Simulation summary

Formula, Symmetry, System, Method, Remark, Result
WReSSe3, "Pmn2_1, no. 31", -, HISS, -, theoretical band gap 0.00 eV
CaMo2O4, "I4_1/amd, no. 141", "+3.6% uniaxial strain along [100], other dimensions held", SOGGA11, -, "largest spin moment on one atom 1.309 μB; energy relative to the unstrained cell 13.57 meV/atom; uniaxial stress, positive in tension 10.96 GPa"
W4SSe7, P3m1, -, r2SCAN+rVV10, -, formation energy -0.37 eV per atom
Ti2WCu, P4/mmm, -, PBEsol, -, bulk modulus 165 GPa
NaPtPS2O2, "Ima2, no. 46", -, LDA, doubtful: it includes the strain energy of another functional's geometry, formation energy -1.18 eV per atom
SiSe2O6, "P2_1/c, no. 14", -, PBEsol, -, volume 12.9 Å³ per atom
Mg6S5, "C2/m, no. 12", -, PBEsol, -, transverse speed of sound in a polycrystal 4.317 km/s; elastic Debye temperature 539.0 K
BeZn2CdSe4, "P-42m, no. 111", -, r²SCAN, -, hole mass (harmonic mean over directions) 0.327 m_e; highest zone-centre vibration of the computed cell 430.3 cm⁻¹; energy of mixing from BeZn3Se4 and BeCd3Se4 in the P-43m structure 15.86 meV/atom